Calculated properties

- Cl-covered GaN(10-10) at a coverage of 6.1 Cl atoms/nm², starting from the clean surface, lateral cell area of 0.99 nm²: r2SCAN+rVV10 (remark: a rebuilt layer, which a real surface needn't reach) avg. Bader partial charge, added Cl on 2 Ga -0.59 e, mean length of the Cl-Ga bonds formed by added Cl with Ga coordination number 2 2.372 angstrom